{"formula": "1L-PtS2 on polar 1L-CuBiP2S6", "case": "polar layer strained to fit √3×√3 on 1×1 cells rotated by 30°, upon reversing its dipole from pointing away from PtS2 to pointing toward it", "xc": "rev-vdW-DF2", "remark": "not checked against measurements", "change in energy [meV/Å²]": -1.15, "change in the electrostatic potential step (vacuum above minus below) [V]": 0.591, "change in the mean electrostatic potential at PtS2's atoms relative to the polar layer's [V]": 0.336}
{"formula": "1L-HfS2 on polar 1L-CuBiP2S6", "case": "polar layer strained to fit √3×√3 on 1×1 cells rotated by 30°, upon reversing its dipole from pointing away from HfS2 to pointing toward it", "xc": "HSE06-D3(BJ) on r2SCAN+rVV10 geometries", "remark": "not checked against measurements; probably too large, from the D3 term", "change in energy [meV/Å²]": -2.96}
{"formula": "monolayer HfS2 on a polar monolayer of CuInP2Se6", "case": "√3×√3 on 1×1 cells, rotated by 30°, the polar layer strained to fit, as the polar layer's dipole switches from away from HfS2 to toward it", "xc": "rev-vdW-DF2", "remark": "not checked against measurements; rough, as the gap is nearly or fully closed; sensitive to the choice of valence shells", "change in energy [meV/Å²]": -0.41}